First-principles data

According to PBEsol ΔSCF on r2SCAN+rVV10 geometries, an O atom (in C5HF6O2; bonded to C) of reacted hexafluoroacetylacetone (enol) (split into C5HF6O2 (on Si) and H (on O)) on dehydrated a-SiO2 surface carrying free OH groups (1.4 per nm²) alongside strained, exposed Si atoms (surface concentration Γ = 0.69 nm⁻²) (remark: not checked against measurements; one small patch, and a learned potential made the glass; the surface is metastable, as it has a lower form; other products may be lower) has a core-level O 1s binding-energy shift (relative to O bonded to C in gaseous Hhfac) of -1.10 eV.

According to PBEsol ΔSCF on r2SCAN+rVV10 geometries, an O atom (in COS; bonded to C) of reacted COS (inserted into a surface Si-Si bond) on silicon (100) surface in the 2×1 reconstruction with one hydrogen atom bonded to each dimer atom (surface concentration Γ = 0.85 nm⁻²) (remark: not checked against measurements; other products may be lower; less sure, as electrons probably drifted into a level that the hole pulls down) has a ΔEB(O 1s) relative to C-bonded O in COS gas of -4.64 eV.